DFT results

Q: What does HSE06 give for the nitrogen–aluminum complex (N_O–Al_Zr) in monoclinic ZrO2 in P21/c, #14 (charge +1, spin 1/2, on the O site with 3 Zr at a mean 2.09 Å, about C1 symmetry, nucleus: Zr with 7 O at 2.01 to 2.36 Å, 3.28 Å from the atom with the most spin) (remark: this charge is never the stable one; the isotropic part is numerically unsure by about 3 MHz; the isotropic part lacks core polarization)?
A: The A(⁹¹Zr) principal value (smallest in magnitude) is -7.07 MHz, the ⁹¹Zr hyperfine interaction tensor eigenvalue of second-largest magnitude is -7.51 MHz and the ⁹¹Zr principal hyperfine coupling constant of largest magnitude is -13.1 MHz.

Q: What does HSE06 give for the gallium–gallium complex (Ga_Hf–Ga_Hf) in HfZrO4 in Pc, #7 (polar orthorhombic phase, Hf and Zr in alternate (001) planes, charge -1, spin 1/2, about C1 symmetry, nucleus: Zr with 7 O at 2.03 to 2.29 Å, 2.19 Å from the atom with the most spin) (remark: this charge is never the stable one; the isotropic part is numerically unsure by about 3 MHz; the isotropic part lacks core polarization)?
A: The A(⁹¹Zr) principal value (smallest in magnitude) is 6.27 MHz, the ⁹¹Zr hyperfine interaction tensor eigenvalue of second-largest magnitude is 7.36 MHz and the ⁹¹Zr principal hyperfine coupling constant of largest magnitude is 7.90 MHz.